DFT results

SnPtSe4 [P2/m]; PET-MAD-S 1.6 (machine-learned potential) (remark: doubtful: it includes the strain energy of another functional's geometry); ΔH$_f$ -0.41 eV per atom